Relaxed structures from a DFT study of these cases:
- a Si dangling bond (backed by two O and one Si) with Sb in place of the Si near the interface of SiO2 on Si0.75Ge0.25(110) strained to Si
- a Si dangling bond (backed by two O and one Si) near the interface of SiO2 on Si0.75Ge0.25(110) strained to Si

They can include metastable forms and reference structures, such as a clean host or a free molecule. Learned potentials proposed many of the starting structures, and made any amorphous part.

A periodic cell (Ge24H5O73SbSi127, charge -2), relaxed in r2SCAN:
230
Lattice="10.8886 0 0 0 11.5491 0 -0.1192 0.8476 31.2664" pbc="T T T"
Si 1.485 0.324 0.625
Si 7.928 2.164 0.64
Si 1.498 4.1 0.555
Si 7.963 6.078 0.643
Si 2.856 6.038 0.692
Si 1.457 7.905 0.654
Si 2.724 9.885 0.705
Si 6.623 0.218 0.847
Si 2.892 2.206 0.776
Si 6.676 4.137 0.842
Si 8.069 9.939 0.813
Si 6.708 8.037 0.852
Si 0.006 4.118 2.448
Si -0.004 0.304 2.5
Si 9.486 2.2 2.453
Si 9.488 6.026 2.471
Ge 0.007 7.955 2.566
Si 9.532 9.927 2.619
Si 4.021 6.052 2.721
Si 3.982 9.91 2.689
Si 5.341 0.251 2.777
Si 4.038 2.183 2.784
Ge 5.394 4.124 2.815
Ge 5.386 8.001 2.798
Si 1.223 0.275 4.533
Si 8.162 2.189 4.468
Si 1.271 4.168 4.487
Si 8.195 6.047 4.509
Si 6.779 0.293 4.612
Ge 2.6 2.203 4.641
Si 2.658 6.049 4.614
Si 1.283 7.938 4.611
Ge 2.63 9.902 4.631
Ge 8.177 9.902 4.608
Si 6.856 4.127 4.664
Si 6.813 7.943 4.68
Si 10.847 0.241 6.511
Ge 9.467 2.175 6.492
Ge -0.022 4.16 6.502
Si 4.076 6.041 6.504
Si 9.484 6.09 6.472
Si 10.858 7.975 6.545
Si 5.451 0.253 6.561
Ge 4.071 2.212 6.59
Si 5.468 4.146 6.56
Si 5.424 7.969 6.574
Si 4.072 9.897 6.562
Si 9.508 9.888 6.588
Ge 8.115 6.063 8.436
Ge 1.335 0.269 8.476
Si 6.785 0.265 8.492
Si 2.698 2.221 8.537
Si 8.122 2.192 8.483
Si 1.327 4.104 8.483
Si 6.768 4.103 8.496
Ge 2.71 6.051 8.478
Si 1.331 8.006 8.469
Si 6.741 8.017 8.527
Si 2.735 9.879 8.5
Si 8.145 9.901 8.506
Si 9.489 2.186 10.402
Si -0.013 4.081 10.412
Si 4.074 6.093 10.445
Ge 9.55 6.067 10.415
Si 0.022 8.023 10.435
Si 9.517 9.903 10.415
Si -0.031 11.824 10.445
Ge 5.404 11.816 10.445
Si 4.005 2.199 10.468
Ge 5.408 4.123 10.463
Si 5.424 7.992 10.486
Si 4.028 9.867 10.463
Si 8.137 2.189 12.334
Si 2.674 2.186 12.4
Si 1.316 4.106 12.353
Si 6.783 4.094 12.417
Ge 2.674 6.069 12.367
Ge 8.137 6.056 12.4
Si 1.296 8.018 12.406
Si 6.738 7.991 12.44
Si 2.706 9.891 12.421
Ge 8.162 9.897 12.395
Si 1.341 11.803 12.369
Si 6.774 11.838 12.403
Si 4.056 2.173 14.314
Ge 9.527 2.218 14.274
Si 5.424 4.074 14.333
Si 0.014 4.155 14.302
Ge 4.099 6.068 14.34
Si 9.534 6.064 14.317
Si -0.027 7.986 14.349
Si 5.413 11.822 14.325
Si 5.423 8.038 14.4
Si 4.023 9.92 14.398
Si 9.484 9.868 14.389
Ge 0.024 11.775 14.376
Si 1.465 4.096 16.151
Ge 8.075 6.05 16.212
Si 2.788 2.168 16.284
Ge 8.191 2.198 16.293
Si 6.726 4.096 16.274
Si 2.731 6.033 16.283
Si 8.067 9.909 16.269
Si 6.75 11.827 16.255
Ge 1.322 7.982 16.365
Si 6.687 8.018 16.402
Si 2.725 9.932 16.395
Si 1.362 11.851 16.365
Si 9.536 5.931 18.046
Si 0.196 4.175 18.059
Si 4.127 2.182 18.235
Si 9.667 2.32 18.191
Si 4.002 6.007 18.242
Si 10.673 7.966 18.246
Si 9.418 9.96 18.155
Si 5.465 11.794 18.209
Si 5.434 4.131 18.252
Si -0.029 11.802 18.279
Si 5.284 7.951 18.373
Si 4.002 9.986 18.396
H 3.216 2.153 19.42
O 8.658 2.766 19.434
O 8.66 5.52 19.407
O 1.055 4.299 19.48
O 6.469 11.719 19.53
O 6.412 4.142 19.598
O 3.048 6.034 19.591
O 8.568 10.077 19.593
O 0.821 11.549 19.673
O 6.111 7.68 19.811
O 3.152 10.321 19.786
Si 7.986 4.147 19.952
Si 1.898 5.294 20.451
Si 7.452 10.854 20.462
Si 1.796 10.662 20.622
Sb 10.711 7.921 20.85
O 0.967 6.361 21.206
O 1.183 9.285 21.166
Si 6.118 8.201 21.33
O 6.676 9.721 21.33
O 8.245 4.156 21.53
O 8.112 11.89 21.519
O 2.602 4.395 21.598
O 4.639 8.237 22.01
O 2.024 11.56 21.95
O 6.99 7.223 22.316
O 5.041 4.013 22.6
O 3.25 2.092 22.715
Si 3.446 3.694 22.741
Si 7.76 0.839 23.011
O 6.67 2.022 23.045
Si 8.753 4.604 22.971
O 9.195 6.171 23.054
Si 2.159 1.005 23.198
O 10.016 3.734 23.444
Si 8.097 7.282 23.511
Si 6.14 3.42 23.642
Si 4.452 8.351 23.611
O 9.117 1.273 23.749
O 0.795 1.751 23.671
O 8.426 8.871 23.693
O 7.075 11.185 23.814
O 7.433 4.363 23.898
O 3.197 9.269 23.998
Si 10.269 2.311 24.178
O 2.99 4.13 24.249
O 4.15 6.873 24.225
O 5.819 8.961 24.255
Si 7.237 9.726 24.434
O 2.696 11.761 24.51
H 0.358 9.201 24.85
O 0.777 10.064 24.849
Si 2.378 10.251 24.992
O 5.365 3.279 25.07
O 7.81 6.857 25.069
Si 3.912 3.823 25.555
O 10.137 2.553 25.783
Si 3.626 6.707 25.754
O 2.019 6.967 25.846
O 7.584 9.923 26
O 10.294 7.17 26.102
O 9.088 4.898 26.344
O 4.021 5.247 26.331
Si 8.815 6.49 26.294
O 3.241 2.701 26.487
O 2.853 10.004 26.526
H 6.664 12.261 26.494
O 4.386 7.854 26.588
Si 0.809 7.041 26.916
Si 9.469 3.448 26.958
Si 6.76 10.9 27.018
O 5.296 10.287 27.213
Si 4.068 9.271 27.304
O 8.129 2.808 27.614
O 8.153 7.059 27.647
O 1.374 1.317 27.773
Si 2.651 2.291 27.925
O 0.869 5.757 27.864
O 1.004 8.311 27.877
O 10.48 3.586 28.217
O 7.479 10.9 28.462
O 9.869 12.043 28.548
O 2.182 3.642 28.689
O 9.685 9.445 28.704
O 3.752 1.498 28.808
Si 0.798 4.47 28.821
O 7.389 4.963 28.898
O 3.842 8.873 28.856
Si 7.449 3.364 28.985
Si 7.427 6.561 29
Si 0.547 12.137 28.954
O 5.921 2.862 29.055
O 5.915 7.149 29.072
Si 0.36 9.193 29.054
O 1.117 10.625 29.103
Si 8.938 10.829 29.105
Si 4.797 2.078 29.904
Si 4.763 7.982 29.862
O 8.298 2.918 30.299
O 8.313 6.991 30.294
O 0.682 1.347 30.375
O 0.564 4.883 30.359
O 0.49 8.516 30.507
O 3.78 6.972 30.657
O 8.869 10.913 30.707
O 5.521 0.92 30.763
H 3.534 10.751 30.817
O 3.974 3.056 30.889
O 5.518 9.002 30.855
H 5.594 5.03 30.979

A periodic cell (Ge24H5O73SbSi127, charge -2), relaxed in r2SCAN:
230
Lattice="10.8886 0 0 0 11.5491 0 -0.1192 0.8476 31.2664" pbc="T T T"
Si 1.498 4.099 0.547
Si 1.486 0.322 0.621
Si 7.927 2.159 0.641
Si 7.963 6.074 0.637
Si 1.457 7.903 0.643
Si 2.856 6.037 0.689
Si 2.724 9.883 0.701
Si 6.621 0.213 0.846
Si 2.891 2.206 0.773
Si 6.676 4.133 0.839
Si 6.708 8.034 0.847
Si 8.069 9.936 0.808
Si 0.006 4.116 2.443
Si -0.004 0.301 2.497
Si 9.487 2.197 2.452
Si 9.488 6.023 2.466
Ge 0.008 7.952 2.557
Si 9.531 9.924 2.616
Si 4.021 6.049 2.718
Si 3.982 9.907 2.685
Si 5.34 0.248 2.777
Si 4.037 2.18 2.781
Ge 5.394 4.122 2.812
Ge 5.387 7.998 2.794
Si 1.225 0.272 4.531
Si 8.162 2.187 4.467
Si 1.271 4.165 4.484
Si 8.196 6.044 4.504
Si 6.779 0.29 4.611
Ge 2.601 2.2 4.639
Si 2.658 6.046 4.61
Si 1.283 7.934 4.604
Ge 2.631 9.898 4.627
Ge 8.178 9.899 4.605
Si 6.856 4.124 4.662
Si 6.814 7.94 4.676
Si 10.848 0.238 6.508
Ge 9.468 2.171 6.49
Ge -0.022 4.156 6.499
Si 4.076 6.038 6.501
Si 9.485 6.087 6.469
Si 10.859 7.972 6.54
Si 5.451 0.249 6.559
Ge 4.072 2.209 6.587
Si 5.469 4.143 6.558
Si 5.424 7.966 6.57
Si 4.072 9.893 6.559
Si 9.509 9.884 6.585
Ge 8.117 6.06 8.433
Ge 1.337 0.264 8.473
Si 6.785 0.261 8.49
Si 2.699 2.217 8.534
Si 8.123 2.188 8.481
Si 1.327 4.101 8.481
Si 6.768 4.1 8.494
Ge 2.711 6.047 8.476
Si 1.332 8.002 8.464
Si 6.741 8.013 8.524
Si 2.737 9.875 8.497
Si 8.146 9.897 8.503
Si 9.49 2.182 10.4
Si -0.012 4.077 10.41
Si 4.074 6.088 10.444
Ge 9.551 6.064 10.412
Si 0.024 8.019 10.43
Si 9.519 9.899 10.412
Si -0.03 11.819 10.443
Ge 5.405 11.812 10.445
Si 4.006 2.195 10.466
Ge 5.409 4.119 10.461
Si 5.425 7.988 10.483
Si 4.029 9.863 10.461
Si 8.139 2.184 12.334
Si 2.675 2.181 12.399
Si 1.315 4.101 12.353
Si 6.785 4.089 12.415
Ge 2.674 6.064 12.365
Ge 8.138 6.052 12.398
Si 1.296 8.014 12.402
Si 6.74 7.987 12.437
Si 2.707 9.886 12.419
Ge 8.163 9.893 12.392
Si 1.343 11.798 12.368
Si 6.774 11.834 12.404
Si 4.058 2.168 14.314
Ge 9.525 2.211 14.277
Si 0.013 4.148 14.303
Si 5.426 4.069 14.331
Ge 4.101 6.063 14.336
Si 9.535 6.059 14.314
Si -0.028 7.981 14.343
Si 5.414 11.816 14.327
Si 5.424 8.034 14.396
Si 4.024 9.916 14.399
Si 9.485 9.864 14.387
Ge 0.026 11.77 14.375
Si 1.467 4.091 16.151
Ge 8.077 6.046 16.209
Si 2.791 2.163 16.284
Ge 8.187 2.189 16.296
Si 6.728 4.091 16.273
Si 2.735 6.028 16.279
Si 8.067 9.906 16.267
Si 6.738 11.817 16.266
Ge 1.327 7.979 16.355
Si 6.69 8.014 16.397
Si 2.729 9.927 16.397
Si 1.365 11.845 16.365
Si 9.541 5.93 18.042
Si 0.2 4.174 18.06
Si 9.424 9.958 18.15
Si 4.125 2.177 18.239
Si 9.669 2.32 18.19
Si 4.008 6.002 18.236
Si 10.683 7.966 18.238
Si 5.447 11.778 18.225
Si 5.437 4.123 18.251
Si -0.028 11.803 18.276
Si 5.292 7.944 18.368
Si 3.984 9.962 18.414
H 3.208 2.155 19.42
O 8.662 2.764 19.434
O 8.668 5.518 19.405
O 1.056 4.305 19.485
O 6.466 11.709 19.535
O 6.417 4.141 19.595
O 3.054 6.035 19.583
O 8.574 10.075 19.587
O 0.819 11.554 19.675
O 6.137 7.672 19.797
O 3.101 10.243 19.8
Si 7.99 4.146 19.951
Si 1.907 5.3 20.45
Si 7.458 10.847 20.46
Si 1.763 10.65 20.636
Sb 10.682 7.895 20.835
O 0.984 6.374 21.205
O 1.078 9.325 21.24
Si 6.147 8.184 21.319
O 6.69 9.709 21.327
O 8.249 4.157 21.529
O 8.121 11.882 21.516
O 2.617 4.405 21.596
O 4.67 8.203 22
O 2.024 11.555 21.955
O 7.033 7.212 22.297
O 5.057 4.004 22.598
O 3.255 2.095 22.698
Si 3.46 3.698 22.737
Si 7.772 0.824 23.012
Si 8.764 4.593 22.971
O 6.685 2.01 23.051
O 9.221 6.154 23.063
Si 2.177 1.007 23.198
O 10.024 3.71 23.432
Si 8.126 7.274 23.506
Si 6.153 3.409 23.643
Si 4.488 8.331 23.602
O 9.137 1.245 23.747
O 0.808 1.734 23.687
O 8.461 8.865 23.685
O 7.09 11.166 23.81
O 7.445 4.35 23.9
O 3.257 9.287 23.969
H 0.464 9.627 24.061
Si 10.277 2.296 24.181
O 3.003 4.123 24.246
O 4.161 6.863 24.221
O 5.859 8.928 24.244
Si 7.266 9.709 24.432
O 2.726 11.755 24.497
O 0.836 9.895 24.905
Si 2.419 10.237 24.976
O 5.374 3.266 25.068
O 7.812 6.852 25.058
Si 3.924 3.817 25.555
Si 3.63 6.699 25.749
O 10.134 2.544 25.783
O 2.028 6.947 25.832
O 7.603 9.913 25.999
O 10.285 7.139 26.102
O 9.06 4.88 26.334
O 4.04 5.241 26.327
Si 8.809 6.477 26.288
O 3.246 2.697 26.484
O 2.866 10.016 26.518
H 6.677 12.249 26.483
O 4.385 7.852 26.58
Si 0.809 7.053 26.89
Si 9.466 3.443 26.956
Si 6.773 10.889 27.011
O 5.309 10.275 27.204
Si 4.073 9.269 27.297
O 8.135 2.792 27.622
O 8.139 7.048 27.638
O 1.373 1.322 27.77
Si 2.65 2.295 27.922
O 0.88 5.775 27.86
O 1.012 8.32 27.856
O 10.483 3.6 28.206
O 7.483 10.896 28.459
O 9.871 12.041 28.546
O 2.183 3.649 28.681
O 9.689 9.441 28.703
O 3.748 1.499 28.809
Si 0.803 4.486 28.807
O 3.846 8.873 28.85
O 7.389 4.954 28.902
Si 7.453 3.355 28.987
Si 7.423 6.553 28.995
Si 0.368 9.191 29.037
Si 0.549 12.136 28.951
O 5.924 2.853 29.056
O 5.911 7.139 29.071
O 1.122 10.626 29.097
Si 8.943 10.824 29.102
Si 4.795 2.074 29.903
Si 4.762 7.979 29.857
O 8.3 2.91 30.303
O 8.31 6.986 30.288
O 0.683 1.345 30.373
O 0.567 4.887 30.351
O 0.503 8.512 30.491
O 3.778 6.972 30.654
O 8.87 10.911 30.704
O 5.516 0.916 30.764
H 3.536 10.75 30.814
O 3.975 3.056 30.889
O 5.519 8.998 30.85
H 5.592 5.025 30.979

A periodic cell (Ge24H5O73SbSi127, charge -1, net moment 1 μB), relaxed in r2SCAN:
230
Lattice="10.8886 0 0 0 11.5491 0 -0.1192 0.8476 31.2664" pbc="T T T"
Si 1.488 0.323 0.624
Si 7.928 2.16 0.637
Si 1.503 4.096 0.553
Si 7.963 6.077 0.642
Si 2.857 6.036 0.688
Si 1.459 7.901 0.655
Si 2.723 9.882 0.707
Si 6.623 0.215 0.847
Si 2.895 2.202 0.776
Si 6.677 4.134 0.84
Si 6.708 8.036 0.85
Si 8.07 9.937 0.81
Si -0.003 0.301 2.505
Si 9.487 2.199 2.456
Si 0.01 4.116 2.454
Si 9.49 6.023 2.471
Ge 0.009 7.95 2.571
Si 9.532 9.924 2.623
Si 4.021 6.048 2.72
Si 3.982 9.905 2.694
Si 5.342 0.246 2.779
Si 4.039 2.179 2.788
Ge 5.395 4.121 2.814
Ge 5.388 7.995 2.798
Si 1.229 0.269 4.54
Si 8.157 2.188 4.468
Si 1.275 4.159 4.491
Si 8.194 6.042 4.503
Si 6.779 0.288 4.615
Ge 2.604 2.197 4.646
Si 2.659 6.044 4.611
Si 1.288 7.937 4.612
Ge 2.634 9.898 4.636
Ge 8.177 9.9 4.608
Si 6.852 4.125 4.663
Si 6.815 7.941 4.677
Si 10.845 0.241 6.512
Ge 9.463 2.169 6.487
Ge -0.025 4.152 6.499
Si 4.076 6.04 6.506
Si 9.487 6.086 6.47
Si 5.451 0.253 6.561
Ge 4.072 2.208 6.592
Si 5.466 4.143 6.56
Si 5.425 7.968 6.575
Si 10.856 7.973 6.55
Si 4.074 9.896 6.566
Si 9.508 9.886 6.586
Ge 8.115 6.061 8.431
Ge 1.338 0.267 8.476
Si 6.785 0.263 8.49
Si 2.698 2.22 8.536
Si 8.12 2.189 8.476
Si 1.328 4.105 8.48
Si 6.767 4.101 8.496
Ge 2.711 6.049 8.478
Si 1.331 8 8.476
Si 6.74 8.011 8.527
Si 2.734 9.875 8.503
Si 8.143 9.897 8.504
Si 9.487 2.187 10.398
Si -0.017 4.083 10.409
Si 4.074 6.089 10.44
Ge 9.545 6.065 10.407
Si 0.017 8.021 10.436
Si 9.514 9.901 10.415
Si -0.036 11.821 10.444
Ge 5.402 11.814 10.445
Si 4.007 2.2 10.468
Ge 5.41 4.123 10.463
Si 5.425 7.989 10.484
Si 4.03 9.864 10.468
Si 8.134 2.191 12.329
Si 2.672 2.187 12.398
Si 1.314 4.105 12.35
Si 6.781 4.095 12.416
Ge 2.673 6.067 12.361
Ge 8.135 6.055 12.394
Si 1.299 8.019 12.41
Si 6.739 7.992 12.438
Si 2.703 9.895 12.422
Ge 8.161 9.898 12.392
Si 1.339 11.805 12.368
Si 6.774 11.838 12.401
Si 4.053 2.173 14.309
Ge 9.521 2.222 14.268
Si 5.421 4.073 14.333
Si 0.01 4.156 14.299
Ge 4.099 6.068 14.335
Si 9.53 6.065 14.316
Si 5.412 11.827 14.319
Si -0.031 7.984 14.358
Si 5.421 8.037 14.398
Si 4.027 9.923 14.395
Si 9.483 9.869 14.386
Ge 0.016 11.782 14.368
Si 1.462 4.097 16.149
Ge 8.066 6.049 16.205
Si 6.749 11.833 16.246
Si 2.787 2.169 16.277
Ge 8.191 2.201 16.286
Si 6.719 4.096 16.278
Si 2.733 6.033 16.276
Si 8.061 9.911 16.262
Ge 1.323 7.979 16.366
Si 6.681 8.018 16.4
Si 2.722 9.932 16.39
Si 1.357 11.853 16.357
Si 9.527 5.931 18.041
Si 0.193 4.177 18.06
Si 4.123 2.182 18.233
Si 9.661 2.322 18.192
Si 4 6.008 18.24
Si 10.658 7.969 18.232
Si 9.408 9.965 18.153
Si 5.468 11.801 18.206
Si 5.428 4.131 18.26
Si -0.035 11.803 18.278
Si 5.281 7.951 18.379
Si 4.009 9.991 18.392
H 3.2 2.147 19.408
O 8.647 2.771 19.423
O 8.648 5.524 19.396
O 1.056 4.296 19.476
O 6.476 11.726 19.519
O 6.406 4.143 19.602
O 3.03 6.042 19.573
O 8.56 10.074 19.588
O 0.821 11.544 19.663
O 6.11 7.681 19.811
O 3.154 10.334 19.771
Si 7.981 4.151 19.954
Si 1.897 5.293 20.451
Si 7.448 10.857 20.463
Si 1.801 10.666 20.618
Sb 10.72 7.925 20.847
O 1.203 9.276 21.146
O 0.961 6.359 21.198
Si 6.115 8.203 21.334
O 6.665 9.726 21.322
O 8.256 4.162 21.526
O 8.113 11.891 21.515
O 2.611 4.4 21.591
O 2.019 11.561 21.944
O 4.637 8.235 22.009
O 6.994 7.227 22.314
O 5.043 4.014 22.597
O 3.249 2.092 22.703
Si 3.45 3.694 22.739
Si 7.762 0.842 23.01
O 6.675 2.027 23.039
Si 8.757 4.611 22.972
O 9.198 6.179 23.049
Si 2.16 1.007 23.194
O 10.019 3.74 23.445
Si 8.098 7.286 23.513
Si 6.143 3.423 23.64
Si 4.451 8.352 23.613
O 9.122 1.276 23.742
O 0.798 1.756 23.665
O 8.426 8.876 23.692
O 7.078 11.188 23.812
O 7.433 4.37 23.893
O 3.196 9.271 23.997
Si 10.272 2.314 24.176
O 2.991 4.125 24.247
O 4.15 6.875 24.227
O 5.82 8.964 24.25
Si 7.237 9.73 24.434
O 2.696 11.762 24.504
O 0.777 10.071 24.847
H 0.346 9.216 24.903
Si 2.377 10.253 24.992
O 5.367 3.278 25.067
O 7.816 6.859 25.071
Si 3.915 3.822 25.555
O 10.139 2.553 25.782
Si 3.63 6.707 25.757
O 2.023 6.966 25.856
O 7.581 9.927 26.002
O 10.299 7.174 26.11
O 9.093 4.899 26.345
O 4.025 5.246 26.33
Si 8.82 6.492 26.296
O 3.243 2.704 26.491
O 2.853 10.004 26.526
H 6.663 12.266 26.5
O 4.391 7.854 26.591
Si 0.813 7.041 26.925
Si 9.473 3.448 26.956
Si 6.759 10.902 27.021
O 5.295 10.29 27.221
Si 4.069 9.272 27.304
O 8.133 2.809 27.616
O 8.157 7.057 27.65
O 1.377 1.317 27.782
Si 2.653 2.293 27.928
O 0.869 5.761 27.878
O 1.008 8.312 27.888
O 10.482 3.584 28.217
O 7.478 10.901 28.467
O 9.869 12.043 28.552
O 2.183 3.642 28.701
O 9.685 9.444 28.708
O 3.753 1.5 28.815
Si 0.798 4.468 28.824
O 7.394 4.962 28.912
O 3.843 8.872 28.858
Si 7.457 3.363 28.987
Si 7.433 6.56 29.003
Si 0.546 12.137 28.959
O 5.93 2.858 29.066
O 5.922 7.149 29.081
Si 0.359 9.193 29.059
O 1.117 10.626 29.118
Si 8.939 10.829 29.105
Si 4.801 2.075 29.907
Si 4.765 7.983 29.861
O 8.306 2.915 30.304
O 8.32 6.988 30.3
O 0.675 1.345 30.384
O 0.558 4.874 30.368
O 0.482 8.519 30.518
O 3.785 6.971 30.661
O 8.873 10.913 30.71
O 5.52 0.913 30.769
H 3.543 10.749 30.829
O 3.985 3.053 30.902
O 5.513 9.002 30.862
H 5.59 5.028 30.983

A periodic cell (Ge24H5O73SbSi127, charge -1, net moment 1 μB), relaxed in r2SCAN:
230
Lattice="10.8886 0 0 0 11.5491 0 -0.1192 0.8476 31.2664" pbc="T T T"
Si 1.503 4.095 0.544
Si 1.492 0.321 0.621
Si 7.93 2.155 0.639
Si 7.965 6.073 0.637
Si 1.462 7.899 0.644
Si 2.858 6.033 0.687
Si 2.726 9.88 0.703
Si 6.623 0.21 0.846
Si 2.896 2.202 0.773
Si 6.68 4.13 0.838
Si 6.711 8.032 0.845
Si 8.072 9.934 0.806
Si 0.012 4.113 2.449
Si 0 0.297 2.502
Si 9.49 2.195 2.456
Si 9.492 6.02 2.467
Ge 0.011 7.948 2.561
Si 9.534 9.921 2.62
Si 4.023 6.045 2.717
Si 3.983 9.902 2.691
Si 5.343 0.244 2.778
Si 4.041 2.178 2.785
Ge 5.398 4.119 2.811
Ge 5.391 7.993 2.793
Si 1.231 0.266 4.538
Si 8.158 2.186 4.468
Si 1.277 4.157 4.486
Si 8.196 6.04 4.499
Si 6.78 0.285 4.613
Ge 2.606 2.195 4.643
Si 2.661 6.042 4.608
Si 1.288 7.935 4.606
Ge 2.636 9.894 4.633
Ge 8.179 9.897 4.604
Si 6.854 4.123 4.66
Si 6.817 7.939 4.674
Si 10.847 0.238 6.51
Ge 9.465 2.166 6.485
Ge -0.024 4.149 6.496
Si 4.076 6.037 6.504
Si 9.489 6.083 6.467
Si 10.858 7.971 6.545
Si 5.452 0.25 6.559
Ge 4.073 2.205 6.59
Si 5.467 4.141 6.557
Si 5.426 7.964 6.571
Si 4.075 9.892 6.563
Si 9.509 9.883 6.584
Ge 8.117 6.059 8.428
Ge 1.339 0.264 8.473
Si 6.785 0.259 8.489
Si 2.699 2.217 8.533
Si 8.121 2.186 8.474
Si 1.329 4.101 8.478
Si 6.768 4.098 8.494
Ge 2.712 6.046 8.476
Si 1.332 7.997 8.471
Si 6.741 8.008 8.524
Si 2.736 9.872 8.501
Si 8.144 9.894 8.501
Si 9.488 2.182 10.397
Si -0.016 4.079 10.407
Si 4.075 6.085 10.438
Ge 9.546 6.062 10.404
Si 0.018 8.017 10.432
Si 9.515 9.897 10.412
Si -0.035 11.816 10.441
Ge 5.403 11.81 10.445
Si 4.008 2.196 10.467
Ge 5.411 4.119 10.461
Si 5.425 7.985 10.482
Si 4.03 9.86 10.466
Si 8.136 2.186 12.329
Si 1.312 4.099 12.35
Si 2.673 2.182 12.397
Si 6.783 4.09 12.414
Ge 2.672 6.061 12.358
Ge 8.136 6.05 12.391
Si 1.298 8.014 12.405
Si 6.741 7.988 12.436
Si 2.704 9.89 12.42
Ge 8.162 9.894 12.389
Si 1.339 11.8 12.366
Si 6.775 11.833 12.4
Si 4.054 2.168 14.307
Ge 9.518 2.214 14.27
Si 0.009 4.148 14.299
Si 5.423 4.068 14.33
Ge 4.101 6.062 14.33
Si 9.53 6.059 14.313
Si 5.413 11.821 14.319
Si -0.032 7.979 14.352
Si 5.422 8.032 14.395
Si 4.027 9.918 14.394
Si 9.483 9.865 14.384
Ge 0.018 11.776 14.368
Si 1.465 4.091 16.148
Ge 8.067 6.044 16.202
Si 2.79 2.163 16.277
Ge 8.185 2.19 16.289
Si 6.72 4.089 16.276
Si 2.736 6.027 16.271
Si 8.059 9.907 16.26
Si 6.736 11.822 16.257
Ge 1.329 7.975 16.355
Si 6.683 8.013 16.395
Si 2.725 9.927 16.39
Si 1.359 11.847 16.356
Si 9.531 5.928 18.035
Si 0.197 4.175 18.06
Si 9.413 9.963 18.145
Si 4.121 2.178 18.237
Si 9.662 2.321 18.189
Si 4.005 6.001 18.234
Si 10.666 7.968 18.22
Si 5.45 11.784 18.222
Si 5.432 4.124 18.258
Si -0.034 11.803 18.275
Si 5.288 7.943 18.375
Si 3.991 9.967 18.408
H 3.191 2.154 19.407
O 8.651 2.768 19.423
O 8.656 5.522 19.392
O 1.055 4.3 19.479
O 6.473 11.716 19.524
O 6.411 4.142 19.598
O 3.035 6.04 19.567
O 8.567 10.071 19.581
O 0.817 11.55 19.665
O 6.13 7.672 19.799
O 3.101 10.254 19.782
Si 7.986 4.15 19.952
Si 1.904 5.295 20.448
Si 7.455 10.85 20.46
Si 1.767 10.653 20.631
Sb 10.69 7.897 20.827
O 0.977 6.369 21.196
O 1.096 9.315 21.218
Si 6.139 8.188 21.324
O 6.679 9.715 21.318
O 8.262 4.163 21.524
O 8.123 11.883 21.511
O 2.621 4.405 21.589
O 2.021 11.554 21.948
O 4.662 8.209 22.001
O 7.028 7.218 22.299
O 5.055 4.005 22.592
O 3.254 2.093 22.689
Si 3.461 3.695 22.735
Si 7.774 0.83 23.008
O 6.69 2.018 23.039
Si 8.767 4.601 22.971
O 9.219 6.165 23.058
Si 2.175 1.007 23.194
O 10.025 3.719 23.435
Si 8.121 7.279 23.51
Si 6.153 3.414 23.638
Si 4.481 8.337 23.605
O 9.139 1.251 23.74
O 0.807 1.74 23.675
O 8.455 8.871 23.684
O 7.09 11.173 23.805
O 7.443 4.36 23.891
O 3.245 9.287 23.972
H 0.438 9.622 24.106
Si 10.278 2.302 24.177
O 3.003 4.119 24.243
O 4.161 6.867 24.222
O 5.853 8.937 24.242
Si 7.262 9.717 24.432
O 2.717 11.754 24.495
O 0.831 9.895 24.938
Si 2.414 10.238 24.985
O 5.376 3.265 25.062
O 7.815 6.856 25.062
Si 3.926 3.817 25.552
O 10.139 2.545 25.781
Si 3.634 6.7 25.751
O 2.031 6.947 25.839
O 7.599 9.921 25.998
O 10.29 7.14 26.107
O 9.061 4.88 26.334
O 4.044 5.241 26.324
Si 8.814 6.478 26.29
O 3.25 2.7 26.488
O 2.875 10.021 26.523
H 6.669 12.254 26.491
O 4.39 7.852 26.583
Si 0.813 7.055 26.896
Si 9.471 3.443 26.954
Si 6.773 10.893 27.017
O 5.314 10.272 27.221
Si 4.077 9.268 27.302
O 8.142 2.792 27.624
O 8.145 7.047 27.642
O 1.379 1.323 27.778
Si 2.655 2.298 27.925
O 0.883 5.782 27.873
O 1.017 8.322 27.864
O 10.488 3.6 28.205
O 7.488 10.901 28.464
O 9.876 12.043 28.551
O 2.187 3.65 28.691
O 9.692 9.442 28.708
O 3.752 1.503 28.815
Si 0.805 4.486 28.809
O 7.399 4.952 28.916
O 3.846 8.867 28.855
Si 7.463 3.353 28.99
Si 7.432 6.551 28.999
Si 0.37 9.192 29.042
Si 0.553 12.137 28.955
O 5.936 2.85 29.068
O 5.92 7.137 29.081
O 1.125 10.627 29.111
Si 8.947 10.826 29.103
Si 4.802 2.072 29.906
Si 4.766 7.976 29.858
O 8.312 2.907 30.308
O 8.319 6.985 30.295
O 0.681 1.344 30.382
O 0.564 4.879 30.359
O 0.498 8.515 30.501
O 3.787 6.967 30.662
O 8.878 10.912 30.709
O 5.516 0.91 30.771
H 3.548 10.747 30.827
O 3.988 3.053 30.901
O 5.517 8.997 30.857
H 5.592 5.022 30.982
